First-principles data

According to r2SCAN+rVV10, CaSb2F8 in C2/m, No. 12 has a shear modulus μ of 14 GPa and an elastic modulus (E) of 36 GPa.
According to r²SCAN, Zr2Si (dizirconium silicide) in I4/mcm, No. 140 has a shear modulus μ of 95.2 GPa and an elastic modulus (E) of 230 GPa.
At the r²SCAN level, ZrMnOs in Imma, No. 74 shows a shear modulus μ of 84 GPa and an elastic modulus (E) of 217 GPa.
At the r²SCAN level, Co4Ga3Ge in Im-3m, No. 229 shows a shear modulus μ of 85 GPa and an elastic modulus (E) of 221 GPa.
According to r2SCAN+U, Sr2Fe2O5 in Fmmm, No. 69 has a shear modulus μ of 54 GPa and an elastic modulus (E) of 142 GPa.
According to r2SCAN+U, V2SiO5 in Fddd has a shear modulus μ of 73 GPa and an elastic modulus (E) of 195 GPa.
Experiment gives ZrMo2 (Fd-3m) a shear modulus of 66.1 GPa (C15 Laves, polycrystal, corrected for porosity, sample contains 5% Mo, pulse-echo ultrasound). At the r²SCAN level, C15 ZrMo2 in Fd-3m shows a shear modulus μ of 60 GPa and an elastic modulus (E) of 165 GPa.
At the r²SCAN level, Sc2GeTe4 in C2/m shows a shear modulus μ of 24 GPa and an elastic modulus (E) of 60 GPa.
According to r²SCAN, Pt2Te in P63/mmc, No. 194 has a shear modulus μ of 48 GPa and an elastic modulus (E) of 132 GPa.
According to r²SCAN, PrAg5Al7 in Imm2 has a shear modulus μ of 55 GPa and an elastic modulus (E) of 140 GPa.
According to r²SCAN, ThCo2H6 in P6/mmm has a shear modulus μ of 69 GPa and an elastic modulus (E) of 175 GPa.
According to r²SCAN, Ba2Ca(BO3)2 in C2/m, No. 12 has a shear modulus μ of 38 GPa and an elastic modulus (E) of 99 GPa.
At the r²SCAN level, L10 MnIr shows a shear modulus μ of 151 GPa and an elastic modulus (E) of 370 GPa.
According to r²SCAN, Ba2SeO5 in Pnma, No. 62 has a shear modulus μ of 35 GPa and an elastic modulus (E) of 90 GPa.
According to r2SCAN+rVV10, LaMg2Ni in Cmcm, No. 63 has a shear modulus μ of 18 GPa and an elastic modulus (E) of 50 GPa.
At the r²SCAN level, Sc2BeSi in P21/m, No. 11 shows a shear modulus μ of 63.7 GPa and an elastic modulus (E) of 155 GPa.